{"formula": "tetragonal In₅Ag₃Ba₂", "sg": "P4̄m2", "xc": "r2SCAN meta-GGA", "atomic volume [A^3/atom]": 27.9}
{"formula": "6H-TcBaO₃", "sg": "P6₃/mmc", "xc": "r2SCAN meta-GGA", "atomic volume [A^3/atom]": 13.6}
{"formula": "monoclinic Cu₂PbCs₂Cl₆", "sg": "C2/m", "xc": "r2SCAN+rVV10", "atomic volume [A^3/atom]": 29.9}
{"formula": "tetragonal CoW₂", "sg": "I4/mcm", "xc": "r2SCAN meta-GGA", "atomic volume [A^3/atom]": 14.0}
{"formula": "rhombohedral AlCo₄Fe₂Si", "sg": "R3̄m", "xc": "r2SCAN meta-GGA", "atomic volume [A^3/atom]": 11.1}
{"formula": "hexagonal SnBaAsO", "sg": "P6₃mc", "xc": "r2SCAN+rVV10", "atomic volume [A^3/atom]": 26.2}
{"formula": "ZnFe(PO4)2", "sg": "P21/m", "xc": "r2SCAN+U", "atomic volume [A^3/atom]": 11.4}
{"formula": "orthorhombic InSiP₃", "sg": "Pnma", "xc": "r2SCAN meta-GGA", "atomic volume [A^3/atom]": 20.5}
{"formula": "monoclinic Co₄LuBaO₇", "sg": "Cc", "xc": "r2SCAN+U", "atomic volume [A^3/atom]": 13.4}
{"formula": "tetragonal Al₂InAg₂", "sg": "P4/mbm", "xc": "r2SCAN meta-GGA", "atomic volume [A^3/atom]": 18.9}
{"formula": "monoclinic Bi₃PtSr₃", "sg": "C2/m", "xc": "r2SCAN+rVV10", "atomic volume [A^3/atom]": 31.8}
{"formula": "ZrRuB4", "sg": "Pbam", "xc": "r2SCAN meta-GGA", "atomic volume [A^3/atom]": 9.5}
{"formula": "tetragonal Ru₂CoMo", "sg": "P4/mmm", "xc": "r2SCAN meta-GGA", "atomic volume [A^3/atom]": 13.3}
{"formula": "Cs5SbO4F2", "sg": "Amm2", "xc": "r2SCAN+rVV10", "atomic volume [A^3/atom]": 25.9}
{"formula": "orthorhombic In₃Ca₇O₂", "sg": "Cmmm", "xc": "r2SCAN meta-GGA", "atomic volume [A^3/atom]": 23.6}
{"formula": "orthorhombic RuPuAsH₂", "sg": "Cmcm", "xc": "r2SCAN meta-GGA", "atomic volume [A^3/atom]": 12.4}